OFR2 run on ordered InBr0.8I0.2 [C2/m] (remark: doubtful: it includes the strain energy of another functional's geometry) finished: ΔHf = -0.72 eV/atom
r²SCAN+rVV10 run on Sn4Zn4S7Se [P3m1], lattice fixed to that of Pb4Zn4S7Se finished: average nearest-neighbor distance = 2.480 Å, mean Sn-site bond distance (CN = 3) = 2.665 Å